Task: estimate the r2SCAN meta-GGA result for ordered Mg0.5Cd0.5Se (P3m1).
Answer: hole polaron coupling constant α 1.4 and Fröhlich α for electrons 0.58

Q: What does r2SCAN meta-GGA give for ZrS3 (zirconium trisulphide) (P21/m)?
A: The hole polaron coupling constant α is 0.68 and the Fröhlich α for electrons is 0.71.

Task: estimate the r2SCAN meta-GGA result for ordered Mg0.75Zn0.25Se (P-43m).
Answer: hole polaron coupling constant α 1.6 and Fröhlich α for electrons 0.65

Task: estimate the r2SCAN meta-GGA result for AuGeAs (C2).
Answer: hole polaron coupling constant α 0.077 and Fröhlich α for electrons 0.054

Q: What does r2SCAN meta-GGA give for ordered MoSe1.5S0.5 (P3m1)?
A: The hole polaron coupling constant α is 0.030 and the Fröhlich α for electrons is 0.031.

Q: What does r2SCAN meta-GGA give for Ga3AlN4 (Cm)?
A: The hole polaron coupling constant α is 1.5 and the Fröhlich α for electrons is 0.51.